Computed values

Q: What does r²SCAN+rVV10 give for F₁₃KSb₄ in I4/m?
A: The energy above the convex hull is 63 meV atom⁻¹, the cohesive energy E_c is 3.87 eV/atom, the D_calc is 4.70 g cm⁻³ and the energy of formation including the spin-orbit interaction is -2.547 eV/atom.
In the lab, F13KSb4 (I-4) shows a density of 4.32 g/cm³ (measured density).

Q: What does r2SCAN give for F₆PbRbSc in Imma?
A: The calculated min. direct gap (incl. SOC) is 4.24 eV.

Task: estimate the r2SCAN result for IrO2 in Pa-3.
Answer: shear elastic modulus 159 GPa, Young's modulus (Y) 409 GPa, Poisson coefficient 0.29, D_calc 12.8 g cm⁻³, bulk modulus B 322 GPa and universal elastic anisotropy (A_U) 0.10
As measured, IrO2 (P42/mnm) has a density of 11.7 g/cm³.

Q: What does r2SCAN give for Al₂La₈Ni in C2/m?
A: The interband part of Im ε(ω) at a photon energy of 0.5 eV is 79, the interband part of Im ε(ω) at a photon energy of 0.75 eV is 58, the interband part of Im ε(ω) at a photon energy of 1 eV is 46, the interband part of Im ε(ω) at a photon energy of 1.25 eV is 38, the interband part of Im ε(ω) at a photon energy of 1.5 eV is 34 and the interband part of Im ε(ω) at a photon energy of 2 eV is 26.

Q: What does r²SCAN+rVV10 give for C₉H₈ClCoN₃O₃ in Cc?
A: The energy above the convex hull is 202 meV atom⁻¹, the cohesive energy E_c is 5.04 eV/atom and the D_calc is 1.84 g cm⁻³.

Task: estimate the r2SCAN result for Mg2ScS3 in P-3m1.
Answer: interband part of Im ε(ω) at a photon energy of 0.5 eV 0.00, interband part of Im ε(ω) at a photon energy of 0.75 eV 0.02, interband part of Im ε(ω) at a photon energy of 1 eV 0.12, interband part of Im ε(ω) at a photon energy of 1.25 eV 0.29, interband part of Im ε(ω) at a photon energy of 1.5 eV 0.93 and interband part of Im ε(ω) at a photon energy of 2 eV 0.71

Q: What does r2SCAN give for HoPtSi in Pnma?
A: The elastic constant C11 is 209 GPa, the elastic constant C12 is 81.1 GPa, the elastic constant C13 is 94.7 GPa, the elastic constant C22 is 261 GPa, the elastic constant C23 is 133 GPa and the elastic constant C33 is 233 GPa.

Q: What does r2SCAN give for Al₅Sr₃ in P6₃/mmc?
A: The L* is 79, the CIELAB a* is -1, the CIELAB yellow-blue coordinate b* is 1 and the CIELAB chroma C* is 1.